When Cu on Si's site in zinc-blende SiGe (F-43m) (an ordered alloy, charge 0, spin 1/2, about Cs symmetry, nucleus: Ge with 1 Cu at 2.33 Å and 3 Si at 2.38 to 2.41 Å, 3.85 Å from the atom with the most spin) is calculated with HSE06 (remark: not the lowest state that a search found; not HSE06's ground state; probably depends on the cell's size; a mean over unlike nuclei or directions; sensitive to the k-mesh; rough, as it's sensitive to the k-mesh; the isotropic part lacks core polarization), the isotropic ⁷³Ge hyperfine constant is -28.1 MHz and the b(⁷³Ge) (hyperfine tensor with A∥ = a + 2b) is -4.89 MHz.